DFT results

At the PBEsol on HSE06 geometries level, the Ga vacancy paired with a Hf substitutional on In in Ga1 In1 O4 Zn1 (P2/m) (Ga and Zn ordered in rows, charge -1, spin 1/2, on the In site with 6 O at a mean 2.19 Å, about C1 symmetry, nucleus: Hf with 7 O at 1.97 to 2.41 Å, part of the defect, 4.5 Å from the atom with the most spin) shows a net spin on the atom (in its Voronoi cell) of 0.000 electrons.
At the HSE06 hybrid DFT level, a Si dangling bond (backed by two Si and one Ge) near the interface of SiO2 on Si0.75Ge0.25(110) strained to Si (0.8 Å into the Si0.75Ge0.25 from interface 2, total charge 0, reaction: Si• + H2 → Si-H + H) (remark: one path at one site in one model; the released atom ends up bonded, not free; this method missed its lab check) shows an energy of the initial state relative to the neutral dangling bond alone and H2 in the gas of 0.23 eV, an energy of the transition state relative to the neutral dangling bond alone and H2 in the gas of 1.22 eV, an energy of the final state relative to the neutral dangling bond alone and H2 in the gas of 0.87 eV and a reaction energy from separated reactants to separated products of 1.22 eV.
According to scalar-relativistic ωB97M-V, the isolated neutral B–Mn diatomic system (lowest electronic state found, classical scattering by the repulsive part of the potential, by centre-of-mass energy) (remark: not checked against measurements) has a momentum-transfer cross section (at 100 eV) of 1.77 Å², a momentum-transfer cross section (at 300 eV) of 0.995 Å², a momentum-transfer cross section (at 1000 eV) of 0.429 Å² and a momentum-transfer cross section (at 3000 eV) of 0.171 Å².
According to RPBE//rev-vdW-DF2, SiH4* on (CH3)3CN-precovered Mo(110), 2.9 (CH3)3CN nm⁻² (1.75 nm² cell) (remark: the same calculation in rev-vdW-DF2 missed its lab check on clean surfaces; it may split as it lands) has an adsorption energy (negative if bound) of -1.16 eV.
At the HSE06 hybrid DFT level, interstitial O next to interstitial O in alpha-Al2O3 (R-3c) (charge -1, spin 1/2, about C1 symmetry, nucleus: Al with 7 O at 1.89 to 2.17 Å, 1.91 Å from the atom with the most spin) (remark: this charge is never the stable one; the isotropic part lacks core polarization) shows a principal ²⁷Al hyperfine value (smallest in size) of -38.7 MHz, a principal ²⁷Al hyperfine value (middle in size) of -40.6 MHz and a principal ²⁷Al hyperfine value (largest in size) of -42.2 MHz.
At the harmonic transition-state theory on rev-vdW-DF2 level, CHC* ⟶ C2* + H* at the Al-terminated (110) facet of γ-phase TiAl (remark: this method missed its lab check on barriers) shows a log10 of the forward rate constant in s⁻¹ (200 °C) of 1.0, a log10 of the forward rate constant in s⁻¹ (300 °C) of 3.2, a log10 of the forward rate constant in s⁻¹ (400 °C) of 4.7 and a log10 of the backward rate constant in s⁻¹ (300 °C, per site at unit coverages) of 3.9.
At the ωB97M-V//ωB97X-D3(BJ) level, the gas-phase dissociative ionization e⁻ + ZnCl2(NHMe2) → ZnCl2⁺ + HNMe2 + 2 e⁻ (remark: not checked against measurements) shows a thermochemical threshold energy at 0 K of 12.78 eV.
According to HSE06 (partly with r²SCAN force constants) + T-matrix and Boltzmann transport, Ti on C's site in C (Fd-3m) (neutral) (remark: the same calculation in r2SCAN missed its lab check; from a small supercell, whose images affect the defect strongly) has a lattice thermal conductivity at 300 K (1e17 defects/cm³) of 2590 W/(m K), a lattice thermal conductivity at 300 K (1e18 defects/cm³) of 2390 W/(m K), a lattice thermal conductivity at 300 K (1e19 defects/cm³) of 1580 W/(m K) and a lattice thermal conductivity at 300 K (1e20 defects/cm³) of 614 W/(m K).
According to DFT (PBEsol), Au_5 on bare Si(100)-p(2×2) with tilted (buckled) dimers (lowest form found, unreacted with the surface) (remark: the same calculation in r2SCAN+rVV10 missed its lab check) has an energy per atom relative to the bulk metal of -0.05 eV and a binding energy per atom against free atoms (positive if bound) of 3.78 eV.
According to ωB97M-V//ωB97X-D3(BJ), dissociative electron ionisation of an isolated MgCl(NCO) molecule giving neutral Mg(NCO), Cl⁺ and 2 outgoing electrons (remark: not checked against measurements) has a thermochemical threshold energy at 0 K of 17.82 eV.
According to r²SCAN-D4//ωB97X-D3(BJ), the gas-phase dissociative electron attachment e⁻ + EtCOMe → CH3CH2CO⁻ + CH3 (parent molecule: 2-butanone) (remark: not checked against measurements) has a thermochemical threshold energy at 0 K of 3.05 eV.
At the r2SCAN meta-GGA level, the Ir interstitial in β-Si3N4 (net spin 1 μB at charge -2 and 0 μB at charge -3, in a metastable form at charge -3) (remark: one charge is never the lowest (negative U); such barriers missed their lab check, and real ones can be far lower) shows a classical capture barrier from the configuration-coordinate curves (electron capture at charge -2) of 0.12 eV and a Marcus capture barrier (electron capture at charge -2) of 0.15 eV.
At the r²SCAN+rVV10 level, an isolated slab with 5 metal-atom layers built from bulk ferroelectric Pca21 HfO2 in the (111) orientation (polar axis c, with 4 H2O taken up on each face and 1 × (H⁺ taken off on the positive face and H⁺ added on the negative face) per 45 Å² cell) (remark: not checked against measurements) shows a polar displacement in the film's middle as a share of the bulk's (along the bulk's direction) of 102 %, a polar displacement of the cations relative to the anions in the film's middle (in-plane magnitude) of 0.231 Å and a polar displacement of the cations relative to the anions in the film's middle (toward the positive face) of 0.179 Å.
According to r2SCAN meta-GGA, the bcc Mo(110) / AlNi-terminated Cmmm Ni5Al3(001) junction (listed from the bottom up, matched at 14:4 surface cells, strained by up to 2.4%, close-packed rows parallel) (remark: an idealized interface) has an interlayer spacing (between the lower Mo and the upper Ni5Al3) of 2.22 Å, a shortest Mo-Al distance (between the lower Mo and the upper Ni5Al3) of 2.61 Å and a shortest Mo-Ni distance (between the lower Mo and the upper Ni5Al3) of 2.51 Å.
According to r²SCAN-D4//ωB97X-D3(BJ) (ωB97X-V for some structures), the gas-phase reaction MoOF4 + Si(NH2)4 → MoO(NHSi(NH2)3)F3 + HF (second reactant: a molecular model of an amino group; surface modeled: silicon nitride) (remark: not checked against measurements; the new group bends back onto the metal, which a surface may not allow) has a reaction enthalpy at 298 K of -8.8 kJ/mol.
According to rev-vdW-DF2, the reaction Al(N(CH3)3)* → Al* + N(CH3)3* on Rh(111) precovered with 9.9 AlCl per nm² (1.01 nm² cell) (remark: the saddle has no imaginary mode on a rigid slab; the surface itself rearranges; the layer rearranges into a higher form than its reference, and a lower one may exist) has a Al-N distance in the transition state (breaking bond) of 3.09 Å and a net Bader charge on the adsorbate in the transition state of 1.99 e.
At the RPBE//r²SCAN+rVV10 level, the reaction MoO2Cl2 → MoO2Cl* + Cl* (dissociative adsorption) on bare rutile SnO2(110) (1.29 nm² cell) (remark: not checked against measurements; sensitive to the slab's thickness) shows an adsorption energy before reaction (negative if bound) of -0.48 eV, a reaction energy (from the separated reactants to the product) of -0.77 eV and a reaction energy (from the separated reactants to the product, at the best site found) of -0.92 eV.
At the r2SCAN meta-GGA level, a Se substitutional on Si in zincblende Si0.5Ge0.5 (an ordered alloy, net spin 1 μB at charge +1 and 0 μB at charge 0) (remark: such values missed their lab check) shows a relaxation energy (charge +1, from the geometry of charge 0) of 0.02 eV, a Huang Rhys factor (charge +1, from the geometry of charge 0) of 0.84, an effective phonon energy (charge +1, along the +1/0 configuration coordinate) of 27 meV, a relaxation energy (charge 0, from the geometry of charge +1) of 0.02 eV, a Huang Rhys factor (charge 0, from the geometry of charge +1) of 0.83 and an effective phonon energy (charge 0, along the +1/0 configuration coordinate) of 27 meV.
At the r²SCAN with spin–orbit coupling level, La3 Sn5 (Cmcm) (r2SCAN structure, axes b < a < c) shows a ballistic conductance per area (across the (001) plane) of 0.291 ×10¹⁵ S/m², a ballistic conductance per area (across the (100) plane) of 0.240 ×10¹⁵ S/m², a ballistic conductance per area (across the (010) plane) of 0.222 ×10¹⁵ S/m², a ballistic conductance per area (across the (110) plane) of 0.232 ×10¹⁵ S/m², a ballistic conductance per area (across the (101) plane) of 0.277 ×10¹⁵ S/m² and a ballistic conductance per area (across the (011) plane) of 0.259 ×10¹⁵ S/m².
According to ωB97M-V//PBE0-D3(BJ), the gas-phase reaction NbFCl4 → NbCl4 + F (remark: not checked against measurements) has a bond dissociation enthalpy at 298 K of 429.5 kJ/mol, a Gibbs energy of reaction at 298 K and 1 bar of 386 kJ/mol, a Gibbs energy of reaction at 500 K and 1 bar of 357 kJ/mol and a Gibbs energy of reaction at 700 K and 1 bar of 328 kJ/mol.
At the r²SCAN+rVV10 level, one vanadium atom on free-standing monolayer 1H-WSe2 with one tungsten vacancy (remark: not checked against measurements; a trap on the path costs more to leave; from below, a trap on the path costs more to leave; leaving the opening costs more) shows a barrier to pass through the sheet from where it lands (from above) of 0.07 eV and a barrier to pass through the sheet from where it lands (from below) of 0.07 eV.
At the r2SCAN meta-GGA level, Ba-doped polar orthorhombic Hf0.5Zr0.5O2 (Pca2₁) with Ba on 3.12% of cation sites and charge-compensating vacancies on 1.56% of O sites (stress-free, one quasi-random Zr16Hf15BaO63 cell, uniform polarization reversal through the tetragonal structure) (remark: the same calculation in r2SCAN+rVV10 missed its lab check; real films switch at far lower fields) shows an intrinsic coercive field from the path's steepest slope (forward) of 11.5 MV/cm and an intrinsic coercive field from the path's steepest slope (backward) of 5.3 MV/cm.
At the r²SCAN+rVV10 with PBEsol's Born charges and ε∞ level, rutile TiO2 with 2 Ti replaced by Al and 1 oxygen vacancy in a supercell of 8 formula units (lowest arrangement found, (101) film clamped to the lattice of SnO2, space group P1, the ideal rutile cell's axes, single domain at 0 K and fixed strain) (remark: this method missed its lab check; the cell is polar, so this may be a frozen ferroelectric's response; undoped rutile TiO2 comes out much too soft) shows a lowest principal static permittivity of 17.5, a middle principal static permittivity of 45.1 and a highest principal static permittivity of 126.
According to PBEsol on rescaled r²SCAN geometries (VASP), S on Si's site at the quadruple Shockley stacking fault (4,4) on (0001) in C1 Si1 (P63mc) (4H polytype, Zhdanov numbers counted towards the Si face, charge 0) (remark: not checked against measurements; a lower structure may be missing) has a segregation energy (on the site nearest the fault plane, negative if bound, from the bulk's cubic site) of 0.005 eV and a segregation energy (on the lowest site near the fault, negative if bound, from the bulk's cubic site) of -0.128 eV.